Simulation summary

V adatom on Pd(100) / transition-state theory on r2SCAN+rVV10 with PBEsol's prefactor (remark: this method missed its lab check on barriers; the adatom is metastable, as it's lower once it enters or rearranges the surface; the slab's magnetism may be an artefact; the prefactor is assumed, and may be tenfold off) / single-path rate of place exchange between adatom and surface atom at 25 °C 3.1e+11 s⁻¹
isolated Au adatom on strained Cu(100) (in-plane εxx = εyy = −1.5%) / transition-state theory on RPBE with r2SCAN+rVV10's prefactor (remark: not checked against measurements; the prefactor is assumed, and may be tenfold off) / single-path rate of place exchange between adatom and surface atom at 25 °C 0.00036 s⁻¹ / single-path rate of place exchange between adatom and surface atom at 100 °C 0.53 s⁻¹ / single-path rate of place exchange between adatom and surface atom at 250 °C 2100 s⁻¹ / single-path rate of place exchange between adatom and surface atom at 400 °C 210000 s⁻¹
Ir adatom on Pt(111) / transition-state theory on PBEsol with r2SCAN+rVV10's prefactor (remark: the same calculation in r2SCAN+rVV10 missed its lab check on barriers; the prefactor is assumed, and may be tenfold off) / single-path rate of place exchange between adatom and surface atom at 25 °C 7.7e-09 s⁻¹ / single-path rate of place exchange between adatom and surface atom at 100 °C 0.00011 s⁻¹ / single-path rate of place exchange between adatom and surface atom at 250 °C 5.6 s⁻¹ / single-path rate of place exchange between adatom and surface atom at 400 °C 2300 s⁻¹
single adatom of W on Ru(0001) with one quarter of its top-layer sites taken by Mg / transition-state theory on r2SCAN+rVV10 with PBEsol's prefactor (remark: not checked against measurements; the program warned about an electronic state; the slab's magnetism may be an artefact; the added element's arrangement is assumed; the prefactor is assumed, and may be tenfold off) / single-path rate of place exchange between adatom and surface atom at 25 °C 5.8e-37 s⁻¹ / single-path rate of place exchange between adatom and surface atom at 100 °C 3.7e-27 s⁻¹ / single-path rate of place exchange between adatom and surface atom at 250 °C 5.5e-16 s⁻¹ / single-path rate of place exchange between adatom and surface atom at 400 °C 8.5e-10 s⁻¹
W adatom on Fe(100) / transition-state theory on RPBE (remark: the same calculation in r2SCAN+rVV10 missed its lab check on barriers; the prefactor is assumed, and may be tenfold off) / single-path rate of place exchange between adatom and surface atom at 25 °C 120000 s⁻¹ / single-path rate of place exchange between adatom and surface atom at 100 °C 3.1e+06 s⁻¹ / single-path rate of place exchange between adatom and surface atom at 250 °C 1.3e+08 s⁻¹ / single-path rate of place exchange between adatom and surface atom at 400 °C 9.9e+08 s⁻¹
In adatom on Mo(211) / transition-state theory on PBEsol with r2SCAN+rVV10's prefactor (remark: the same calculation in r2SCAN+rVV10 missed its lab check on barriers; the prefactor is assumed, and may be tenfold off) / single-path rate of place exchange between adatom and surface atom at 25 °C 2.4e-16 s⁻¹ / single-path rate of place exchange between adatom and surface atom at 100 °C 9.6e-11 s⁻¹ / single-path rate of place exchange between adatom and surface atom at 250 °C 0.00023 s⁻¹ / single-path rate of place exchange between adatom and surface atom at 400 °C 0.80 s⁻¹
Mo adatom on Al(111) / transition-state theory on PBEsol with r2SCAN+rVV10's prefactor (remark: the same calculation in r2SCAN+rVV10 missed its lab check on barriers; the search for paths was incomplete; a lower route may have been missed; functionals disagree on its spin; the prefactor is assumed, and may be tenfold off) / single-path rate of place exchange between adatom and surface atom at 25 °C 1e+10 s⁻¹ / single-path rate of place exchange between adatom and surface atom at 100 °C 3.3e+10 s⁻¹ / single-path rate of place exchange between adatom and surface atom at 250 °C 1.2e+11 s⁻¹
Zn adatom on Rh(110) / transition-state theory on PBEsol (remark: the same calculation in r2SCAN+rVV10 missed its lab check on barriers; the prefactor is assumed, and may be tenfold off) / single-path rate of place exchange between adatom and surface atom at 25 °C 7.1e-05 s⁻¹ / single-path rate of place exchange between adatom and surface atom at 100 °C 0.15 s⁻¹ / single-path rate of place exchange between adatom and surface atom at 250 °C 870 s⁻¹ / single-path rate of place exchange between adatom and surface atom at 400 °C 110000 s⁻¹
single adatom of Co on Ta(110) with one quarter of its top-layer sites taken by Mg / transition-state theory on r2SCAN+rVV10 (remark: not checked against measurements; functionals disagree on its spin; the added element's arrangement is assumed; the prefactor is assumed, and may be tenfold off) / single-path rate of place exchange between adatom and surface atom at 25 °C 2.2e-06 s⁻¹ / single-path rate of place exchange between adatom and surface atom at 100 °C 0.011 s⁻¹ / single-path rate of place exchange between adatom and surface atom at 250 °C 180 s⁻¹ / single-path rate of place exchange between adatom and surface atom at 400 °C 39000 s⁻¹